Computed values

At the HSE level, diffusion of interstitial Zr in rutile SnO2 (space group P42/mnm) (path: the lowest for long-range travel along one line, charge +4) (remark: not checked against measurements) shows a diffusion barrier of 1.25 eV, a volume of migration, defined as +∂Em/∂p of 1.9 Å3, a biaxial strain sensitivity of the activation energy for migration, (001) plane, tension positive of -145 meV/% and a strain derivative of the migration barrier for uniaxial stress along [100] (tensile strain positive) of -30 meV/%.